DFT results

Crystal & Space group & Functional & Result \\
\hline
Ru$_{3}$LaB$_{2}$ & P6/mmm, #191 & r2SCAN & imaginary dielectric function ε$_{2}$ (interband only) at 0.5 eV 48; imaginary dielectric function ε$_{2}$ (interband only) at 0.75 eV 59; imaginary dielectric function ε$_{2}$ (interband only) at 1 eV 52; imaginary dielectric function ε$_{2}$ (interband only) at 1.25 eV 27; imaginary dielectric function ε$_{2}$ (interband only) at 1.5 eV 22; imaginary dielectric function ε$_{2}$ (interband only) at 2 eV 14 \\
Au$_{2}$F & C2, #5 & r2SCAN & imaginary dielectric function ε$_{2}$ (interband only) at 0.5 eV 0.59; imaginary dielectric function ε$_{2}$ (interband only) at 0.75 eV 2.1; imaginary dielectric function ε$_{2}$ (interband only) at 1 eV 6.7; imaginary dielectric function ε$_{2}$ (interband only) at 1.25 eV 5.8; imaginary dielectric function ε$_{2}$ (interband only) at 1.5 eV 4.9; imaginary dielectric function ε$_{2}$ (interband only) at 2 eV 4.5 \\
Bi$_{4}$Pt$_{3}$PdBa$_{2}$ & P$\bar{4}$m2, #115 & r2SCAN+rVV10 & imaginary dielectric function ε$_{2}$ (interband only) at 0.5 eV 64; imaginary dielectric function ε$_{2}$ (interband only) at 0.75 eV 35; imaginary dielectric function ε$_{2}$ (interband only) at 1 eV 22; imaginary dielectric function ε$_{2}$ (interband only) at 1.25 eV 22; imaginary dielectric function ε$_{2}$ (interband only) at 1.5 eV 15; imaginary dielectric function ε$_{2}$ (interband only) at 2 eV 9.7 \\
Al$_{5}$Ga$_{4}$Zn & Pmmm, #47 & r2SCAN & imaginary dielectric function ε$_{2}$ (interband only) at 3 eV 5.2; imaginary dielectric function ε$_{2}$ (interband only) at 5 eV 0.98 \\
Al$_{2}$Cu$_{2}$PdNiZr$_{2}$ & P$\bar{4}$m2, #115 & r2SCAN & imaginary dielectric function ε$_{2}$ (interband only) at 3 eV 12; imaginary dielectric function ε$_{2}$ (interband only) at 5 eV 12 \\
perovskite-type Rh$_{3}$TbB & - & r2SCAN & imaginary dielectric function ε$_{2}$ (interband only) at 0.5 eV 18; imaginary dielectric function ε$_{2}$ (interband only) at 0.75 eV 13; imaginary dielectric function ε$_{2}$ (interband only) at 1 eV 11; imaginary dielectric function ε$_{2}$ (interband only) at 1.25 eV 17; imaginary dielectric function ε$_{2}$ (interband only) at 1.5 eV 16; imaginary dielectric function ε$_{2}$ (interband only) at 2 eV 27 \\
BaAu2Zn3 & C2/m & r2SCAN & imaginary dielectric function ε$_{2}$ (interband only) at 3 eV 7.4; imaginary dielectric function ε$_{2}$ (interband only) at 5 eV 4.8 \\
LaNi2Pt3 & P6/mmm & r2SCAN & imaginary dielectric function ε$_{2}$ (interband only) at 3 eV 15; imaginary dielectric function ε$_{2}$ (interband only) at 5 eV 6.0 \\
Zn$_{4}$AgPt$_{3}$Ba$_{2}$ & P$\bar{4}$m2, #115 & r2SCAN & imaginary dielectric function ε$_{2}$ (interband only) at 0.5 eV 61; imaginary dielectric function ε$_{2}$ (interband only) at 0.75 eV 41; imaginary dielectric function ε$_{2}$ (interband only) at 1 eV 34; imaginary dielectric function ε$_{2}$ (interband only) at 1.25 eV 30; imaginary dielectric function ε$_{2}$ (interband only) at 1.5 eV 25; imaginary dielectric function ε$_{2}$ (interband only) at 2 eV 13 \\
Ag2Bi & Fd-3m & r2SCAN & imaginary dielectric function ε$_{2}$ (interband only) at 0.5 eV 44; imaginary dielectric function ε$_{2}$ (interband only) at 0.75 eV 38; imaginary dielectric function ε$_{2}$ (interband only) at 1 eV 34; imaginary dielectric function ε$_{2}$ (interband only) at 1.25 eV 28; imaginary dielectric function ε$_{2}$ (interband only) at 1.5 eV 29; imaginary dielectric function ε$_{2}$ (interband only) at 2 eV 28 \\
Be$_{8}$Re$_{3}$W & P3m1, #156 & r2SCAN & imaginary dielectric function ε$_{2}$ (interband only) at 0.5 eV 76; imaginary dielectric function ε$_{2}$ (interband only) at 0.75 eV 43; imaginary dielectric function ε$_{2}$ (interband only) at 1 eV 34; imaginary dielectric function ε$_{2}$ (interband only) at 1.25 eV 32; imaginary dielectric function ε$_{2}$ (interband only) at 1.5 eV 33; imaginary dielectric function ε$_{2}$ (interband only) at 2 eV 24 \\
Ga$_{4}$PdRh$_{2}$La & R$\bar{3}$m, #166 & r2SCAN & imaginary dielectric function ε$_{2}$ (interband only) at 3 eV 9.8; imaginary dielectric function ε$_{2}$ (interband only) at 5 eV 6.9 \\
AlNiCo$_{3}$Ge$_{3}$ & R3, #146 & r2SCAN & imaginary dielectric function ε$_{2}$ (interband only) at 3 eV 12; imaginary dielectric function ε$_{2}$ (interband only) at 5 eV 15 \\
AlHfB$_{4}$ & P6/mmm, #191 & r2SCAN & imaginary dielectric function ε$_{2}$ (interband only) at 3 eV 9.8; imaginary dielectric function ε$_{2}$ (interband only) at 5 eV 9.8 \\
TlAg2AsSe4 & I222, no. 23 & r2SCAN+rVV10 & imaginary dielectric function ε$_{2}$ (interband only) at 0.5 eV 0.11; imaginary dielectric function ε$_{2}$ (interband only) at 0.75 eV 0.24; imaginary dielectric function ε$_{2}$ (interband only) at 1 eV 0.78; imaginary dielectric function ε$_{2}$ (interband only) at 1.25 eV 1.6; imaginary dielectric function ε$_{2}$ (interband only) at 1.5 eV 2.7; imaginary dielectric function ε$_{2}$ (interband only) at 2 eV 4.8 \\
Tl$_{3}$HgSr$_{4}$ & I4/mmm, #139 & r2SCAN & imaginary dielectric function ε$_{2}$ (interband only) at 0.5 eV 57; imaginary dielectric function ε$_{2}$ (interband only) at 0.75 eV 34; imaginary dielectric function ε$_{2}$ (interband only) at 1 eV 27; imaginary dielectric function ε$_{2}$ (interband only) at 1.25 eV 21; imaginary dielectric function ε$_{2}$ (interband only) at 1.5 eV 14; imaginary dielectric function ε$_{2}$ (interband only) at 2 eV 6.2 \\
Sc2AuAl & Amm2 & r2SCAN & imaginary dielectric function ε$_{2}$ (interband only) at 3 eV 9.2; imaginary dielectric function ε$_{2}$ (interband only) at 5 eV 6.8 \\
GaIr$_{2}$TiY & I$\bar{4}$m2, #119 & r2SCAN & imaginary dielectric function ε$_{2}$ (interband only) at 0.5 eV 36; imaginary dielectric function ε$_{2}$ (interband only) at 0.75 eV 54; imaginary dielectric function ε$_{2}$ (interband only) at 1 eV 30; imaginary dielectric function ε$_{2}$ (interband only) at 1.25 eV 23; imaginary dielectric function ε$_{2}$ (interband only) at 1.5 eV 16; imaginary dielectric function ε$_{2}$ (interband only) at 2 eV 16 \\
AuMnLaGe$_{2}$ & I$\bar{4}$m2, #119 & r2SCAN & imaginary dielectric function ε$_{2}$ (interband only) at 3 eV 15; imaginary dielectric function ε$_{2}$ (interband only) at 5 eV 8.7 \\
Sc4Pd7Ge6 & Im-3m & r2SCAN & imaginary dielectric function ε$_{2}$ (interband only) at 0.5 eV 81; imaginary dielectric function ε$_{2}$ (interband only) at 0.75 eV 58; imaginary dielectric function ε$_{2}$ (interband only) at 1 eV 31; imaginary dielectric function ε$_{2}$ (interband only) at 1.25 eV 28; imaginary dielectric function ε$_{2}$ (interband only) at 1.5 eV 31; imaginary dielectric function ε$_{2}$ (interband only) at 2 eV 15 \\
Eu3CdO & Pm-3m & r2SCAN+rVV10 & imaginary dielectric function ε$_{2}$ (interband only) at 0.5 eV 34; imaginary dielectric function ε$_{2}$ (interband only) at 0.75 eV 37; imaginary dielectric function ε$_{2}$ (interband only) at 1 eV 17; imaginary dielectric function ε$_{2}$ (interband only) at 1.25 eV 13; imaginary dielectric function ε$_{2}$ (interband only) at 1.5 eV 8.1; imaginary dielectric function ε$_{2}$ (interband only) at 2 eV 10 \\
CuSn4 & I4/mmm & r2SCAN & imaginary dielectric function ε$_{2}$ (interband only) at 3 eV 4.3; imaginary dielectric function ε$_{2}$ (interband only) at 5 eV 5.4 \\
AlRu$_{2}$Sc$_{8}$ & Imm2, #44 & r2SCAN & imaginary dielectric function ε$_{2}$ (interband only) at 3 eV 15; imaginary dielectric function ε$_{2}$ (interband only) at 5 eV 6.5 \\
ordered MgIn$_{0.75}$Al$_{0.25}$ & P4/mmm, #123 & r2SCAN & imaginary dielectric function ε$_{2}$ (interband only) at 0.5 eV 120; imaginary dielectric function ε$_{2}$ (interband only) at 0.75 eV 63; imaginary dielectric function ε$_{2}$ (interband only) at 1 eV 22; imaginary dielectric function ε$_{2}$ (interband only) at 1.25 eV 11; imaginary dielectric function ε$_{2}$ (interband only) at 1.5 eV 7.0; imaginary dielectric function ε$_{2}$ (interband only) at 2 eV 26 \\
La2RhPt3Sb4 & P-4m2 & r2SCAN & imaginary dielectric function ε$_{2}$ (interband only) at 0.5 eV 63; imaginary dielectric function ε$_{2}$ (interband only) at 0.75 eV 43; imaginary dielectric function ε$_{2}$ (interband only) at 1 eV 25; imaginary dielectric function ε$_{2}$ (interband only) at 1.25 eV 16; imaginary dielectric function ε$_{2}$ (interband only) at 1.5 eV 17; imaginary dielectric function ε$_{2}$ (interband only) at 2 eV 17 \\
Ba3Pd3Zn2 & Cmcm & r2SCAN & imaginary dielectric function ε$_{2}$ (interband only) at 0.5 eV 69; imaginary dielectric function ε$_{2}$ (interband only) at 0.75 eV 37; imaginary dielectric function ε$_{2}$ (interband only) at 1 eV 28; imaginary dielectric function ε$_{2}$ (interband only) at 1.25 eV 24; imaginary dielectric function ε$_{2}$ (interband only) at 1.5 eV 18; imaginary dielectric function ε$_{2}$ (interband only) at 2 eV 13 \\
Sc3Rh7P4 & C2/m & r2SCAN & imaginary dielectric function ε$_{2}$ (interband only) at 0.5 eV 54; imaginary dielectric function ε$_{2}$ (interband only) at 0.75 eV 29; imaginary dielectric function ε$_{2}$ (interband only) at 1 eV 26; imaginary dielectric function ε$_{2}$ (interband only) at 1.25 eV 27; imaginary dielectric function ε$_{2}$ (interband only) at 1.5 eV 25; imaginary dielectric function ε$_{2}$ (interband only) at 2 eV 23 \\
GaCa$_{2}$GeAs & P2$_{1}$/m, #11 & r2SCAN+rVV10 & imaginary dielectric function ε$_{2}$ (interband only) at 3 eV 12; imaginary dielectric function ε$_{2}$ (interband only) at 5 eV 7.5 \\
Sr2Cu2Si & C2/c & r2SCAN & imaginary dielectric function ε$_{2}$ (interband only) at 3 eV 7.0; imaginary dielectric function ε$_{2}$ (interband only) at 5 eV 5.3 \\
Zn$_{6}$AuTi & P4/mmm, #123 & r2SCAN & imaginary dielectric function ε$_{2}$ (interband only) at 0.5 eV 30; imaginary dielectric function ε$_{2}$ (interband only) at 0.75 eV 31; imaginary dielectric function ε$_{2}$ (interband only) at 1 eV 34; imaginary dielectric function ε$_{2}$ (interband only) at 1.25 eV 31; imaginary dielectric function ε$_{2}$ (interband only) at 1.5 eV 28; imaginary dielectric function ε$_{2}$ (interband only) at 2 eV 29 \\
AgGe$_{5}$Te$_{6}$ & C2/m, #12 & r2SCAN+rVV10 & imaginary dielectric function ε$_{2}$ (interband only) at 0.5 eV 40; imaginary dielectric function ε$_{2}$ (interband only) at 0.75 eV 15; imaginary dielectric function ε$_{2}$ (interband only) at 1 eV 48; imaginary dielectric function ε$_{2}$ (interband only) at 1.25 eV 71; imaginary dielectric function ε$_{2}$ (interband only) at 1.5 eV 69; imaginary dielectric function ε$_{2}$ (interband only) at 2 eV 44 \\
Ir$_{4}$TaLa$_{2}$Si$_{3}$ & P$\bar{4}$m2, #115 & r2SCAN & imaginary dielectric function ε$_{2}$ (interband only) at 3 eV 15; imaginary dielectric function ε$_{2}$ (interband only) at 5 eV 12 \\